Ba2PbO2S2 (space group #11) by r²SCAN -> energy of formation -1.8 eV/atom
V4CrS4 (space group #87) by MACE-MPA-0 (machine-learned potential) -> energy of formation -0.8 eV/atom
In6Ag2Ga (space group P-3m1) by HSE06 (remark: doubtful: it includes the strain energy of another functional's geometry) -> energy of formation 0.0 eV/atom
scandium phosphate (ScPO4) (space group #180) by HSE06 -> energy of formation -3.0 eV/atom
ScGeNO2 (space group #24) by HSE06 -> energy of formation -1.8 eV/atom
Br3F (space group #36) by PET-MAD-S 1.6+D3(BJ) (machine-learned potential) -> energy of formation -0.5 eV/atom
zinc sulphide (ZnS) (space group #156) by rVV10 -> energy of formation -0.9 eV/atom; vs observed: ZnS (phase not stated): formation enthalpy -205 kJ/mol, or -1.06 eV/atom (298 K)
Mg3AuIn2 (space group P4/mmm) by LDA (remark: doubtful: it includes the strain energy of another functional's geometry) -> energy of formation -0.3 eV/atom
Ga6AsP5 (space group #21) by PET-MAD-S 1.6 (machine-learned potential) -> energy of formation -0.5 eV/atom
Hf2Mn2N (space group Cmmm) by optB86b-vdW (remark: doubtful: it includes the strain energy of another functional's geometry) -> energy of formation -0.7 eV/atom
LaFeSi2 (space group Cmcm) by vdW-DF-C09 (remark: doubtful: it includes the strain energy of another functional's geometry) -> energy of formation -0.7 eV/atom